PBEsol on HSE06 geometries gives a defect pair of a P vacancy and H in an interstitial position (V_P–H_i) in zincblende gallium(III) phosphide (charge -1, spin 1/2, about Cs symmetry, nucleus: Ga with 4 P at 2.36 to 2.37 Å, 3.96 Å from the atom with the most spin, mean of 2 alike) (remark: the isotropic part lacks core polarization) an isotropic ⁶⁹Ga hyperfine coupling a of 104 MHz and an axial ⁶⁹Ga hyperfine coupling b (A∥ = a + 2b) of 4.65 MHz.
r2SCAN meta-GGA gives a Ta-on-Hf substitution (Ta_Hf) in ordered Hf0.5Zr0.5O2 [Pc] (net spin moment: 1 μB for charge -2, 0 μB for charge -3) (remark: one charge is never the lowest (negative U); this method missed its lab check) a transition level above valence band (-2/-3) of 4.26 eV and a transition level below conduction band (-2/-3) of 0.21 eV.
optB88-vdW on rev-vdW-DF2 geometries predicts that an ordered monolayer of the sulfonic acid C18H38O3S (R-SO3H → RSO3* + ½ H2, R = octadecyl) on clean Ir(111) single-crystal surface (remark: not checked against measurements; a thicker slab probably binds a little more strongly; a small difference, which magnifies errors) has a reaction energy per added molecule (on going from 3.93 to 4.49 per nm², negative if favourable) of -3.0 eV and a reaction energy per added molecule (on going from 4.49 to 5.24 per nm², negative if favourable) of -1.0 eV.
r2SCAN meta-GGA predicts that N-site-doped GaN (P63mc, [Bi]/([Bi]+[N]) = 2.78%, N_Bi = 1.2×10²¹ cm⁻³) (periodically repeated neutral dopants, lattice constants fixed at the undoped r2SCAN values, no SOC) (remark: not checked against measurements) has a band velocity relative to the undoped band's (corrected for the array's band folding, conduction band, at the level that one electron per dopant would reach) of 0.98, a spectral weight kept by the unfolded band (conduction band, at the level that one electron per dopant would reach) of 87 %, a share of the band on Bi (conduction band, at the level that one electron per dopant would reach) of 0.9 % and a share of the band on the replaced atom before doping (conduction band, at the level that one electron per dopant would reach) of 1.8 %.
r2SCAN meta-GGA gives a defect pair of a Hf-on-Y substitution and the O self-interstitial (Hf_Y–O_i) in cubic yttrium(III) oxide [Ia-3] (charge -1, C1 symmetry, local vibrational mode: the highest of 3, mainly a stretch of Hf-O) (remark: its lab check passed, but had no case like this) a harmonic wavenumber of 685 cm-1 and a harmonic wavenumber (¹⁸O in place of ¹⁶O at the defect's O) of 672 cm-1.
LAK on r2SCAN geometries predicts that ZnO (P63mc) with Ge on 2.08% of the Zn sites (8.8×10²⁰ cm⁻³) (periodic array of neutral dopants, at the undoped r2SCAN lattice, site symmetry 3m, no spin-orbit coupling) (remark: not checked against measurements; the Fermi level is uncertain) has a Fermi level above the conduction band edge of 1.437 eV.
rev-vdW-DF2 gives CH3 adsorbed on Al/Rh-terminated RhAl(110) precovered with 15.8 Al per nm² (1.01 nm² cell) (remark: this method missed its lab check on clean surfaces; the surface itself rearranges) an adsorption energy (negative if bound) of -2.38 eV and a change in adsorption energy from the clean surface (positive if weaker) of -0.45 eV.
r2SCAN meta-GGA predicts that an O atom (bonded to 1 In and 2 Ga; 2.99 Å from the defect) at an O vacancy (charge +2; the missing O was bonded to 2 In and 2 Ga; nearest metals In at 2.1 Å, Ga at 2.2 Å, In at 2.2 Å, Ga at 2.5 Å and Ga at 3.7 Å) in amorphous InGaO_x (In/Ga = 2/1) (remark: not checked against measurements; a learned potential made the glass; without the cell's charged background, about 0.2 eV higher per unit of positive charge; with the core hole its sign may differ) has an initial-state O 1s binding-energy shift (relative to its element's mean in the defect-free film) of -0.05 eV and an initial-state O 1s binding-energy shift (relative to the same atom without the defect) of -0.17 eV.